Calculated properties

compound & symmetry & functional & heat of formation [eV/atom] \\
\hline
orthorhombic SrLuCuSe₂S & Cmc2₁, orthorhombic & HSE & -1.8 \\